Relaxed structures from a DFT study of HI adsorbed on Al-terminated RuAl(100) precovered with 5.6 I per nm²

They can include metastable forms and reference structures, such as a clean host or a free molecule. Learned potentials proposed many of the starting structures, and made any amorphous part.

A slab (Al48HI7Ru36), relaxed in rev-vdW-DF2 with the first 48 atoms held:
92
Lattice="10.7907 0 0 -4.1503 9.9606 0 0 0 27.5" pbc="T T F"
Al 0 0 6
Al 4.15 0.83 6
Al 8.3 1.66 6
Al 1.66 2.49 6
Al 5.81 3.32 6
Al -0.83 4.15 6
Al 3.32 4.98 6
Al 7.471 5.81 6
Al 0.83 6.64 6
Al 4.98 7.471 6
Al -1.66 8.3 6
Al 2.49 9.131 6
Ru 2.075 0.415 7.496
Ru 6.225 1.245 7.496
Ru -0.415 2.075 7.496
Ru 3.735 2.905 7.496
Ru 7.886 3.735 7.496
Ru 1.245 4.565 7.496
Ru 5.395 5.395 7.496
Ru -1.245 6.225 7.496
Ru 2.905 7.056 7.496
Ru 7.055 7.886 7.496
Ru 0.415 8.716 7.496
Ru 4.565 9.546 7.496
Al 0 0 8.993
Al 4.15 0.83 8.993
Al 8.3 1.66 8.993
Al 1.66 2.49 8.993
Al 5.81 3.32 8.993
Al -0.83 4.15 8.993
Al 3.32 4.98 8.993
Al 7.471 5.81 8.993
Al 0.83 6.64 8.993
Al 4.98 7.471 8.993
Al -1.66 8.3 8.993
Al 2.49 9.131 8.993
Ru 2.075 0.415 10.489
Ru 6.225 1.245 10.489
Ru -0.415 2.075 10.489
Ru 3.735 2.905 10.489
Ru 7.886 3.735 10.489
Ru 1.245 4.565 10.489
Ru 5.395 5.395 10.489
Ru -1.245 6.225 10.489
Ru 2.905 7.056 10.489
Ru 7.055 7.886 10.489
Ru 0.415 8.716 10.489
Ru 4.565 9.546 10.489
Al 10.762 0.018 11.998
Al 4.145 0.81 11.981
Al 8.303 1.651 12.012
Al 1.655 2.489 11.976
Al 5.832 3.302 11.979
Al -0.834 4.151 11.975
Al 3.317 4.985 11.977
Al 7.449 5.821 11.977
Al 0.843 6.642 11.979
Al 4.975 7.478 12.01
Al -1.65 8.325 11.973
Al 2.516 9.111 11.995
Ru 2.041 0.446 13.511
Ru 6.208 1.211 13.528
Ru 3.766 2.881 13.495
Ru 7.906 3.762 13.513
Ru 1.241 4.559 13.467
Ru 5.376 5.354 13.496
Ru -1.28 6.255 13.487
Ru 7.085 7.929 13.52
Ru 0.442 8.686 13.513
Ru -0.42 2.108 13.564
Ru 2.91 7.022 13.598
Ru 4.567 9.549 13.587
Al 4.117 0.782 14.878
Al 8.269 1.686 14.931
Al 1.692 2.538 14.886
Al 5.851 3.298 14.892
Al -0.816 4.2 14.893
Al 3.303 4.931 14.905
Al 7.413 5.838 14.861
Al 0.793 6.585 14.873
Al 5.037 7.432 14.879
Al -1.627 8.364 14.878
Al 2.507 9.099 14.911
Al 10.77 0.042 14.979
I 6.92 2.63 17.308
I 2.885 3.717 17.304
I -0.476 5.49 17.286
I 6.205 6.614 17.341
I -0.777 9.601 17.329
I 10.457 0.705 17.508
H 4.127 8.053 17.766
I 2.545 8.595 17.81

A slab (Al48HI7Ru36), relaxed in rev-vdW-DF2 with the first 48 atoms held:
92
Lattice="10.7907 0 0 -4.1503 9.9606 0 0 0 27.5" pbc="T T F"
Al 0 0 6
Al 4.15 0.83 6
Al 8.3 1.66 6
Al 1.66 2.49 6
Al 5.81 3.32 6
Al -0.83 4.15 6
Al 3.32 4.98 6
Al 7.471 5.81 6
Al 0.83 6.64 6
Al 4.98 7.471 6
Al -1.66 8.3 6
Al 2.49 9.131 6
Ru 2.075 0.415 7.496
Ru 6.225 1.245 7.496
Ru -0.415 2.075 7.496
Ru 3.735 2.905 7.496
Ru 7.886 3.735 7.496
Ru 1.245 4.565 7.496
Ru 5.395 5.395 7.496
Ru -1.245 6.225 7.496
Ru 2.905 7.056 7.496
Ru 7.055 7.886 7.496
Ru 0.415 8.716 7.496
Ru 4.565 9.546 7.496
Al 0 0 8.993
Al 4.15 0.83 8.993
Al 8.3 1.66 8.993
Al 1.66 2.49 8.993
Al 5.81 3.32 8.993
Al -0.83 4.15 8.993
Al 3.32 4.98 8.993
Al 7.471 5.81 8.993
Al 0.83 6.64 8.993
Al 4.98 7.471 8.993
Al -1.66 8.3 8.993
Al 2.49 9.131 8.993
Ru 2.075 0.415 10.489
Ru 6.225 1.245 10.489
Ru -0.415 2.075 10.489
Ru 3.735 2.905 10.489
Ru 7.886 3.735 10.489
Ru 1.245 4.565 10.489
Ru 5.395 5.395 10.489
Ru -1.245 6.225 10.489
Ru 2.905 7.056 10.489
Ru 7.055 7.886 10.489
Ru 0.415 8.716 10.489
Ru 4.565 9.546 10.489
Al 10.761 0.021 11.997
Al 4.139 0.807 11.979
Al 8.307 1.651 12.012
Al 1.651 2.486 11.978
Al 5.832 3.302 11.976
Al -0.829 4.146 11.975
Al 3.319 4.984 11.975
Al 7.449 5.828 11.976
Al 0.839 6.645 11.978
Al 4.974 7.48 12.012
Al -1.649 8.324 11.979
Al 2.519 9.109 11.997
Ru 2.039 0.444 13.517
Ru 6.201 1.203 13.519
Ru 3.769 2.879 13.491
Ru 7.905 3.775 13.496
Ru 1.245 4.566 13.46
Ru 5.376 5.355 13.496
Ru -1.279 6.252 13.491
Ru 7.08 7.927 13.52
Ru 0.45 8.688 13.516
Ru -0.417 2.108 13.591
Ru 2.907 7.023 13.59
Ru 4.565 9.545 13.587
Al 4.118 0.776 14.882
Al 8.255 1.698 14.894
Al 1.696 2.546 14.88
Al 5.862 3.291 14.877
Al -0.811 4.201 14.896
Al 3.301 4.931 14.895
Al 7.419 5.839 14.876
Al 0.794 6.585 14.879
Al 5.025 7.431 14.895
Al -1.628 8.355 14.883
Al 10.759 0.032 14.957
Al 2.521 9.097 14.958
I 7.016 2.62 17.291
I 2.897 3.639 17.292
I -0.404 5.494 17.292
I 6.264 6.507 17.29
I -0.832 9.547 17.299
I 10.435 0.458 17.676
I 2.848 8.665 17.673
H 4.568 9.545 17.691

A slab (Al48HI7Ru36), relaxed in rev-vdW-DF2 with the first 48 atoms held:
92
Lattice="10.7907 0 0 -4.1503 9.9606 0 0 0 27.5" pbc="T T F"
Al 0 0 6
Al 4.15 0.83 6
Al 8.3 1.66 6
Al 1.66 2.49 6
Al 5.81 3.32 6
Al -0.83 4.15 6
Al 3.32 4.98 6
Al 7.471 5.81 6
Al 0.83 6.64 6
Al 4.98 7.471 6
Al -1.66 8.3 6
Al 2.49 9.131 6
Ru 2.075 0.415 7.496
Ru 6.225 1.245 7.496
Ru -0.415 2.075 7.496
Ru 3.735 2.905 7.496
Ru 7.886 3.735 7.496
Ru 1.245 4.565 7.496
Ru 5.395 5.395 7.496
Ru -1.245 6.225 7.496
Ru 2.905 7.056 7.496
Ru 7.055 7.886 7.496
Ru 0.415 8.716 7.496
Ru 4.565 9.546 7.496
Al 0 0 8.993
Al 4.15 0.83 8.993
Al 8.3 1.66 8.993
Al 1.66 2.49 8.993
Al 5.81 3.32 8.993
Al -0.83 4.15 8.993
Al 3.32 4.98 8.993
Al 7.471 5.81 8.993
Al 0.83 6.64 8.993
Al 4.98 7.471 8.993
Al -1.66 8.3 8.993
Al 2.49 9.131 8.993
Ru 2.075 0.415 10.489
Ru 6.225 1.245 10.489
Ru -0.415 2.075 10.489
Ru 3.735 2.905 10.489
Ru 7.886 3.735 10.489
Ru 1.245 4.565 10.489
Ru 5.395 5.395 10.489
Ru -1.245 6.225 10.489
Ru 2.905 7.056 10.489
Ru 7.055 7.886 10.489
Ru 0.415 8.716 10.489
Ru 4.565 9.546 10.489
Al 10.781 0.019 11.995
Al 4.158 0.812 11.993
Al 8.325 1.636 12
Al 1.638 2.492 11.995
Al 5.83 3.318 11.963
Al -0.799 4.137 12
Al 3.311 4.998 11.964
Al 7.479 5.793 11.964
Al 0.801 6.652 11.999
Al 4.962 7.472 11.964
Al -1.641 8.3 11.992
Al 2.468 9.153 11.999
Ru 2.073 0.417 13.472
Ru 6.213 1.282 13.516
Ru 3.758 2.94 13.482
Ru 7.937 3.702 13.496
Ru 1.285 4.568 13.521
Ru 5.396 5.393 13.456
Ru -1.283 6.222 13.516
Ru 2.858 7.088 13.497
Ru 7.032 7.85 13.486
Ru 4.577 9.508 13.52
Ru -0.415 2.075 13.678
Ru 0.413 8.719 13.659
Al 4.116 0.879 14.897
Al 8.271 1.584 14.928
Al 1.722 2.477 14.901
Al 5.849 3.364 14.864
Al -0.771 4.205 14.928
Al 3.348 5.034 14.868
Al 7.443 5.758 14.864
Al 0.777 6.598 14.926
Al 4.942 7.423 14.868
Al -1.717 8.316 14.885
Al 2.51 9.198 14.927
Al -4.117 9.908 14.899
I 6.98 4.343 17.241
I 7.427 0.381 17.341
I 3.173 2.012 17.299
I 0.017 5.454 17.338
I 3.866 6.411 17.251
I -3.184 8.762 17.32
H 0.222 0.897 18.977
I -0.456 2.097 19.865

A slab (Al48HI7Ru36), relaxed in rev-vdW-DF2 with the first 48 atoms held:
92
Lattice="10.7907 0 0 -4.1503 9.9606 0 0 0 27.5" pbc="T T F"
Al 0 0 6
Al 4.15 0.83 6
Al 8.3 1.66 6
Al 1.66 2.49 6
Al 5.81 3.32 6
Al -0.83 4.15 6
Al 3.32 4.98 6
Al 7.471 5.81 6
Al 0.83 6.64 6
Al 4.98 7.471 6
Al -1.66 8.3 6
Al 2.49 9.131 6
Ru 2.075 0.415 7.496
Ru 6.225 1.245 7.496
Ru -0.415 2.075 7.496
Ru 3.735 2.905 7.496
Ru 7.886 3.735 7.496
Ru 1.245 4.565 7.496
Ru 5.395 5.395 7.496
Ru -1.245 6.225 7.496
Ru 2.905 7.056 7.496
Ru 7.055 7.886 7.496
Ru 0.415 8.716 7.496
Ru 4.565 9.546 7.496
Al 0 0 8.993
Al 4.15 0.83 8.993
Al 8.3 1.66 8.993
Al 1.66 2.49 8.993
Al 5.81 3.32 8.993
Al -0.83 4.15 8.993
Al 3.32 4.98 8.993
Al 7.471 5.81 8.993
Al 0.83 6.64 8.993
Al 4.98 7.471 8.993
Al -1.66 8.3 8.993
Al 2.49 9.131 8.993
Ru 2.075 0.415 10.489
Ru 6.225 1.245 10.489
Ru -0.415 2.075 10.489
Ru 3.735 2.905 10.489
Ru 7.886 3.735 10.489
Ru 1.245 4.565 10.489
Ru 5.395 5.395 10.489
Ru -1.245 6.225 10.489
Ru 2.905 7.056 10.489
Ru 7.055 7.886 10.489
Ru 0.415 8.716 10.489
Ru 4.565 9.546 10.489
Al 0.003 0.002 11.994
Al 4.151 0.831 11.984
Al 8.316 1.647 11.991
Al 1.659 2.482 11.976
Al 5.804 3.295 11.96
Al -0.848 4.137 11.973
Al 3.295 5.002 11.98
Al 7.458 5.829 11.975
Al 0.835 6.665 11.996
Al 4.971 7.479 12.008
Al -1.641 8.307 11.996
Al 2.522 9.109 11.997
Ru 6.259 1.22 13.512
Ru -0.389 2.072 13.511
Ru 3.719 2.92 13.475
Ru 7.838 3.752 13.486
Ru 1.194 4.582 13.491
Ru 5.37 5.345 13.49
Ru -1.26 6.195 13.515
Ru 7.083 7.911 13.51
Ru 0.439 8.751 13.525
Ru 2.094 0.417 13.562
Ru 2.901 7.039 13.597
Ru 4.604 9.555 13.599
Al 4.172 0.874 14.9
Al 8.338 1.712 14.887
Al 1.667 2.525 14.875
Al 5.77 3.254 14.861
Al -0.886 4.108 14.883
Al 3.271 4.958 14.902
Al 7.42 5.841 14.859
Al 0.787 6.68 14.912
Al 5.033 7.422 14.863
Al -1.628 8.282 14.909
Al 2.531 9.115 14.913
Al 0.038 0.012 14.995
I 4.971 1.85 17.349
I 8.899 3.187 17.283
I 2.18 4.306 17.297
I 6.099 6.298 17.329
I -0.553 7.397 17.3
I 0.61 0.207 17.539
H 4.188 7.93 17.724
I 3.024 9.136 17.811

A slab (Al48HI7Ru36), relaxed in rev-vdW-DF2 with the first 48 atoms held:
92
Lattice="10.7907 0 0 -4.1503 9.9606 0 0 0 27.5" pbc="T T F"
Al 0 0 6
Al 4.15 0.83 6
Al 8.3 1.66 6
Al 1.66 2.49 6
Al 5.81 3.32 6
Al -0.83 4.15 6
Al 3.32 4.98 6
Al 7.471 5.81 6
Al 0.83 6.64 6
Al 4.98 7.471 6
Al -1.66 8.3 6
Al 2.49 9.131 6
Ru 2.075 0.415 7.496
Ru 6.225 1.245 7.496
Ru -0.415 2.075 7.496
Ru 3.735 2.905 7.496
Ru 7.886 3.735 7.496
Ru 1.245 4.565 7.496
Ru 5.395 5.395 7.496
Ru -1.245 6.225 7.496
Ru 2.905 7.056 7.496
Ru 7.055 7.886 7.496
Ru 0.415 8.716 7.496
Ru 4.565 9.546 7.496
Al 0 0 8.993
Al 4.15 0.83 8.993
Al 8.3 1.66 8.993
Al 1.66 2.49 8.993
Al 5.81 3.32 8.993
Al -0.83 4.15 8.993
Al 3.32 4.98 8.993
Al 7.471 5.81 8.993
Al 0.83 6.64 8.993
Al 4.98 7.471 8.993
Al -1.66 8.3 8.993
Al 2.49 9.131 8.993
Ru 2.075 0.415 10.489
Ru 6.225 1.245 10.489
Ru -0.415 2.075 10.489
Ru 3.735 2.905 10.489
Ru 7.886 3.735 10.489
Ru 1.245 4.565 10.489
Ru 5.395 5.395 10.489
Ru -1.245 6.225 10.489
Ru 2.905 7.056 10.489
Ru 7.055 7.886 10.489
Ru 0.415 8.716 10.489
Ru 4.565 9.546 10.489
Al 10.781 0.019 11.994
Al 4.16 0.811 11.994
Al 8.324 1.637 12
Al 1.638 2.493 11.994
Al 5.831 3.319 11.963
Al -0.799 4.138 12
Al 3.31 4.999 11.964
Al 7.481 5.793 11.964
Al 0.8 6.652 12
Al 4.96 7.472 11.964
Al -1.639 8.298 11.994
Al 2.467 9.154 11.999
Ru 2.075 0.415 13.468
Ru 6.213 1.283 13.518
Ru 3.759 2.94 13.479
Ru 7.934 3.702 13.496
Ru 1.284 4.568 13.524
Ru 5.395 5.395 13.457
Ru -1.284 6.223 13.523
Ru 2.856 7.09 13.495
Ru 7.032 7.851 13.481
Ru 4.578 9.509 13.519
Ru -0.413 2.072 13.671
Ru 0.413 8.718 13.669
Al 4.115 0.881 14.898
Al 8.274 1.589 14.926
Al 1.723 2.476 14.897
Al 5.848 3.365 14.866
Al -0.775 4.199 14.919
Al 3.347 5.034 14.866
Al 7.443 5.758 14.867
Al 0.776 6.592 14.922
Al 4.942 7.426 14.865
Al -1.721 8.314 14.898
Al 2.515 9.204 14.926
Al -4.115 9.908 14.899
I 6.941 4.362 17.247
I 3.848 6.443 17.241
I 3.169 2.016 17.292
I -3.152 8.767 17.299
I 7.469 0.419 17.35
I -0.026 5.428 17.367
H 1.615 4.655 19.509
I 2.569 4.392 20.815
